When one impact of a neutral 25 eV He atom on clean W(100) (incident along the normal, on a line that passes 1.21 Å from W at the top and 1.58 Å from W at the top, slab at 0 K) is calculated with r2SCAN molecular dynamics (remark: not checked against measurements; the slab is thin for this impact; one trajectory, not a mean), the relaxed depth of the He that stays (below the host's highest atom, negative above it) is 8.4 Å, the distance from the He that stays to the nearest W atom (after relaxing) is 1.85 Å and the number of the slab's bonds left broken (between the atoms that remain, after relaxing) is 0.00.